Calculated properties

Task: estimate the DFT (r2SCAN) result for Li₃MgHf₁₂N₁₆ (No. 229).
Answer: elastic shear modulus 193 GPa and tensile modulus 463 GPa

Q: What does DFT (r2SCAN) give for Ca8Mg2NiPt (P422)?
A: The elastic shear modulus is 12 GPa and the tensile modulus is 31 GPa.

Q: What does DFT (r2SCAN) give for K₂Rh₂Zn₄As₅ (No. 139)?
A: The elastic shear modulus is 24 GPa and the tensile modulus is 61 GPa.

Task: estimate the r2SCAN+U result for V₂WO₈ (No. 14).
Answer: elastic shear modulus 41 GPa and tensile modulus 92 GPa